With PBEsol, we obtain for the tetragonal Cs2CuMnCl6(100) surface (space group I4/mmm) (film 7.2 angstroms in thickness) an electron affinity of 4.92 eV.
With optB88-vdW, we obtain for tetragonal Y2RuNi3Ga4 (space group P-4m2) a density of states within about 0.4 eV of the Fermi level of 0.591 states/eV per atom.
With r2SCAN, we obtain for a (001)-cut slab of MnNi2 (t_film ≈ 11 Å, surface ∥ parent {100}_cubic, outermost Mn → Fe) a work function of 4.77 eV.
Calculations on Au3Ag2In3 (space group C2/m) with HSE06 yield a density of states within about 0.4 eV of the Fermi level of 0.263 states/eV per atom.
With LDA, we obtain for Cu substituting for Al (site 3 of 3) in TiAl2 (space group Cmmm) (1 in 24) a density of states within about 0.4 eV of the Fermi level of 0.526 states/eV per atom.
Calculations on a neutral vacant Ca site (13-fold site) in tetragonal Ca3Mg2Ag (space group P4/mmm) (24-atom supercell, referenced to the pure elements) with PBEsol yield a formation energy of 1.02 eV.
Calculations on substitutional Ti on the Hf site in tetragonal YHfIr2 (space group P4/mmm) (on 1 of 8 sublattice sites) with r2SCAN yield a substitution energy of 0.45 eV.
With HSEsol, we obtain for a neutral vacant Ti site (7-fold site) in monoclinic Ti4CuSi4 (space group C2/m) (cell size N_atoms = 27) a density of states within about 0.4 eV of the Fermi level of 0.385 states/eV per atom.
With SevenNet-0 (machine-learned potential), we obtain for the monoclinic Ni7Zn3(010) surface (space group C2/m) (film 3.6 angstroms in thickness) a surface energy of 1.73 J/m².
With HSEsol, we obtain for the tetragonal W5Mo4(101) surface (space group I4/mmm) (film 11.9 angstroms in thickness) a computed band gap of 0.00 eV.
With PBEsol, we obtain for substitutional Au on the Mg site in trigonal MgZn5SeTe5 (space group P3m1) (on 1 of 4 sublattice sites) (remark: doubtful) a net spin moment of the cell of 0.322 μB and a largest spin moment on one atom of 0.052 μB.
Calculations on tetragonal YNi2B2C (space group I4/mmm) with r2SCAN yield a lattice constant a of 3.523 Å and a lattice constant c of 10.38 Å. In experiments on it, a = 3.52 Å (approximate).